Computed values

crystal; case; theory; remark; result
clean Pt(111) surface; one impact of a neutral 6.8 eV Xe atom, incident at 45° from the normal, on a line that passes 0.70 Å from Pt at the top and 1.57 Å from Pt at the top, slab at 0 K, depths below the host's highest atom, negative above it; r2SCAN molecular dynamics; one trajectory, not a mean; "projectile depth at 1.3 fs -4.27 angstrom; projectile depth at 24 fs -3.76 angstrom; projectile depth at 44.4 fs -3.30 angstrom; projectile depth at 64.9 fs -2.84 angstrom; projectile depth at 85.8 fs -2.39 angstrom; projectile depth at 108.1 fs -1.98 angstrom"
clean W(100) surface; one impact of a neutral 8 eV He atom, incident along the normal, on a line that passes 1.18 Å from W at the top and 1.79 Å from W at the top, slab at 0 K, depths below the host's highest atom, negative above it; r2SCAN molecular dynamics; one trajectory, not a mean; "projectile depth at 25.3 fs -0.33 angstrom; projectile depth at 33.9 fs -0.81 angstrom; projectile depth at 38.1 fs -1.39 angstrom; projectile depth at 41.7 fs -2.02 angstrom; projectile depth at 48.7 fs -3.26 angstrom"